Computed values

| crystal | case | theory | remark | result |
|---|---|---|---|---|
| alpha-Al$_{2}$O$_{3}$ | magnesium–nitrogen defect pair (MgAl–NO), charge +1, spin 1/2, about C1 symmetry, nucleus: O with 4 Al at 1.83 to 2.00 Å, 2.44 Å from the atom with the most spin | r2SCAN on HSE06 geometries | - | ¹⁷O NQCC 2.59 MHz; Voronoi atomic spin population ρ 0.047 electrons |
| B1 MgO | nitrogen–nitrogen defect pair (NO–NO), charge +2, spin 1, about D2h symmetry, nucleus: O with 6 Mg at 2.06 to 2.17 Å, 3.41 Å from the atom with the most spin, mean of 8 alike | r2SCAN on HSE06 geometries | - | ¹⁷O NQCC -0.84 MHz; Voronoi atomic spin population ρ 0.003 electrons |
| monoclinic ZrO$_{2}$ | chromium incorporated on the zirconium sublattice (CrZr), charge -1, spin 3/2, about C1 symmetry, nucleus: O with 1 Cr at 1.93 Å and 2 Zr at 2.02 to 2.14 Å, 1.93 Å from the atom with the most spin | r2SCAN on HSE06 geometries | - | ¹⁷O NQCC -1.90 MHz; Voronoi atomic spin population ρ 0.030 electrons |
| argutite (GeO$_{2}$) | scandium incorporated on the germanium sublattice (ScGe), charge 0, spin 1/2, about Cs symmetry, nucleus: O with 2 Ge at 1.82 to 1.84 Å and 1 Sc at 2.02 Å, 2.86 Å from the atom with the most spin, mean of 2 alike | r2SCAN on HSE06 geometries | the sign means little, as η is near 1 | ¹⁷O NQCC 5.37 MHz |